[r2SCAN] tetragonal Ca₂IrZn₃Ga₄ (P4̄m2): formation energy = -0.4 eV atom⁻¹